First-principles data

Compound & Symmetry & System & Functional & Remark & Result \\
\hline
4H-silicon carbide & P6$_3$mc & complex of a substitutional S impurity at the C site and interstitial C, at a hexagonal (h) C lattice site, total spin moment 0 μB in the 0 charge state and 1 μB in the -1 charge state & hybrid DFT (HSE06) & it has rearranged away from the named sites; from an extrapolated curve; such values missed their lab check & energy released on relaxing charge state -1 from the equilibrium geometry of charge state 0 to its own 0.41 eV; Huang–Rhys factor S for relaxation in charge state -1 from the geometry of charge state 0 6.9 \\
zinc-blende gallium arsenide & F-43m & substitutional Os impurity at the Ga site, charge 0, spin 1/2, about C3v symmetry, nucleus: As with 1 Os at 2.38 Å and 3 Ga at 2.46 to 2.49 Å, 2.38 Å from the atom with the most spin, mean of 3 alike & r²SCAN on HSE06 geometries & sensitive to the k-mesh & C$_Q$(⁷⁵As) -21.3 MHz; Voronoi spin population of the atom 0.019 electrons \\
amorphous HfO$_2$ on an amorphous InGa$_3$Zn$_2$O$_8$ substrate & - & added F atom (bonded to 3 Hf at 2.20 to 2.31 Å; 2.1 Å into the amorphous HfO2 from the interface) at an O vacancy with added 2 F (charge +2; 1.5 Å into the amorphous HfO2 from the interface) in a stack & PBEsol ΔSCF on HSE06 geometries & atoms' shifts narrowly missed their lab check; one small model of the interface; includes a wider rearrangement of the stack & core-level F 1s binding energy (on a scale that puts the mean O 1s line of the amorphous HfO2 at 531 eV, calibrated to one measured line of each element) 686.48 eV \\
a Si dangling bond (backed by two O and one Si) near the interface of SiO2 on Si(110) & - & 1.4 Å into the amorphous SiO2 from interface 1, total charge 0, reaction: Si-H + HCl → Si-Cl + H2 & HISS + transition-state theory with a kT/h prefactor & one path at one site in one model; the products have a lower arrangement; not checked against measurements & log10(k$_{rev}$/s⁻¹) with zero-point energy correction at 125 °C -8.8; log10(k$_{rev}$/s⁻¹) with zero-point energy correction at 400 °C 0.3 \\
Ge-N bond-breaking reaction in wet etching of an oxidized germanium nitride surface (modeled as the cluster GeF$_3$-NH$_2$) by aqueous OH⁻ & - & extra explicit waters: 3, etchant: 1 M, mechanism: associative, path: alternative to the lowest found & DLPNO-CCSD(T)/CBS//B3LYP-D4 plus ωB97M-V/SMD solvation & this method missed its lab check & activation free energy at 25 °C (largest rise from the reactants or any earlier minimum) 48.2 kJ/mol \\
hydroxylated α-Al2O3(0001), with 5.1 terminal OH and 5.1 bridging OH per nm² & - & reaction O-H* + GaMe3 → O-GaMe2* + CH4 (first ligand exchange), 1.37 nm² cell & r²SCAN+rVV10 & not checked against measurements & pre-reaction adsorption energy (negative = energetically favorable) -0.99 eV; final-state energy with the by-product desorbed, referenced to the isolated reactants -2.05 eV; reaction energy at the best site found, after byproduct desorption and relative to the separated reactants -2.24 eV; energy of the adsorbed products relative to the separated reactants, prior to desorption -1.95 eV \\
In-Ga-Zn oxide (amorphous, 2:1:3 metal atomic ratio) & - & In atom (bonded to 5 O and 1 H; to 6 O without the defect; 2.31 Å from the defect) at an O vacancy holding one H (charge +1; as H on metal; the missing O was bonded to 3 In and 1 Zn; nearest metals In at 2.0 Å, Zn at 2.3 Å, In at 2.4 Å, In at 2.5 Å and Zn at 2.8 Å) & DFT (r2SCAN) & not checked against measurements; a learned potential made the glass; without the cell's charged background, about 0.2 eV higher per unit of positive charge; with the core hole its sign may differ & In 1s XPS binding energy shift (initial-state approximation) referenced to the mean of all In sites in the defect-free film -0.18 eV; In 1s binding energy shift in the initial-state approximation, relative to the same atom without the defect 0.23 eV \\
P21/c monoclinic phase of Hf$_{0.5}$Zr$_{0.5}$O$_2$ with Sr dopants at 3.12% of cation sites and charge-neutralizing O vacancies at 1.56% of sites & - & Zr$_{16}$Hf$_{15}$SrO$_{63}$ SQS supercell, one configuration, matched to the polar phase's (001) plane at +1% biaxial strain, own lowest-energy orientation & r²SCAN+rVV10 & not checked against measurements & total energy difference with respect to the Pca2_1 ferroelectric film -24.8 meV per formula unit \\
uncovered (100) face of copper & - & band of the symmetric C-H stretch of CH3 bonded to N (2 modes per cell) at the reacting site after the step SiMe3(NMe2) → SiMe3* + NMe2*, 1.0 nm² surface cell & rev-vdW-DF2 & not checked against measurements; the product may have lower forms & I$_{IR}$ per cell (E ⊥ surface) 4.2 km/mol \\
(101) surface of α-cristobalite SiO$_2$ with 4.9 Q³ silanols/nm² & - & band of the antisymmetric Mo-Cl stretch of Cl bonded to Mo (one mode per cell) at the reacting site after the step O-MoCl4* + N2H4 → O-MoCl3(NHNH2)* + HCl (earlier: MoCl5 binds at O-H and loses Cl as HCl), 1.6 nm² surface cell & DFT-PBEsol & not checked against measurements; the product may have lower forms & I$_{IR}$ per cell (E ⊥ surface) 2.0 km/mol \\
amorphous-phase Ga$_2$O$_3$ & - & O atom (neighbours Ga at 1.84 Å (which has 4 O), Ga at 1.91 Å (4 O), Ga at 2.01 Å (3 O); 2.95 Å from the defect) at an O vacancy (charge 0; the missing O was bonded to 3 Ga; nearest metals Ga at 1.4 Å, Ga at 1.5 Å, Ga at 2.3 Å, Ga at 3.3 Å and Ga at 3.3 Å) & HSE06 ΔSCF on r²SCAN geometries & not checked against measurements; a learned potential made the glass & O 1s core-level binding energy shift relative to the O average in the defect-free film 0.41 eV \\
gallium zinc oxide (amorphous, 2 Ga per 1 Zn) & - & O atom (bonded to 2 Ga and 1 Zn; 3.11 Å from the defect) at an O vacancy holding one H (charge -1; as H on metal; the missing O was bonded to 2 Ga and 1 Zn; nearest metals Zn at 1.8 Å, Ga at 1.8 Å, Ga at 2.4 Å, Ga at 3.0 Å and Ga at 3.2 Å) & LAK on r²SCAN geometries & such values missed their lab check; a learned potential made the glass; it may ionize in a larger cell; metals trap two of the electrons & electric quadrupole coupling constant C_Q of the O-17 nucleus -4.12 MHz \\
gallium zinc oxide (amorphous, 1 Ga per 2 Zn) & - & O atom (neighbours Zn at 1.89 Å (which has 4 O), Zn at 2.02 Å (4 O), Zn at 2.07 Å (4 O), Zn at 2.16 Å (4 O)), defect-free, quenched sample 7, rearranged to a lower-energy structure, broadened by 1 eV, energy axis aligned to the experimental ZnO peak & LAK with a full core hole on r²SCAN geometries & not checked against measurements; a learned potential made the glass & cross section at the 1st of 4 maxima in the O K-edge NEXAFS spectrum 0.98 Mb; X-ray absorption cross-section σ at the 2nd of 4 O K-edge peaks 0.84 Mb; O K-edge absorption cross section at the 3rd of 4 peaks 0.50 Mb; O K-edge absorption cross section at the 4th of 4 peaks 0.46 Mb \\
bare Ge(100), with buckled dimers (p(2×2)) & - & N atom (in C6H14N; bonded to 2 C, and to Ge of the surface) of the adsorbed product of the step SiH3(NiPr2) → SiH3* + NiPr2*, coverage 0.78 per nm² & HSE06 ΔSCF on r²SCAN+rVV10 geometries & not checked against measurements; the product may have lower forms & chemical shift of the nitrogen 1s binding energy relative to nitrogen bound to 2 C and Si in SiH$_3$(NiPr$_2$) vapour -1.36 eV \\
uncovered (0001) face of ruthenium & - & band of the symmetric Ru-C stretch of CH bonded to two C and Ru (mixed with the skeletal bend at CH bonded to two C and Ru; one mode per cell) at the reacting site before the step C5H5* → C5H4* + H* (earlier: Cp is adsorbed alone), 1.0 nm² surface cell & rev-vdW-DF2 & not checked against measurements & I$_{IR}$ per cell (E ⊥ surface) 0.1 km/mol \\
reaction Al(CH3CH(CH2)CH3)2(hfac)* → Al(CH3CH(CH2)CH3)(hfac)* + CH3CH(CH2)CH3* on Al/Cu-terminated θ-CuAl2(101) & - & hfac: hexafluoroacetylacetonate & harmonic transition-state theory on rev-vdW-DF2 & this method missed its lab check on barriers; the surface itself rearranges; the barrier may be far too high, as the top wasn't joined to the reactant; no saddle, as the path falls straight to the products; further bonds break past the saddle & log10(k$_f$/s⁻¹) at 200 °C 9.0; log10(k$_f$/s⁻¹) at 300 °C 9.7; log10(k$_f$/s⁻¹) at 400 °C 10.2 \\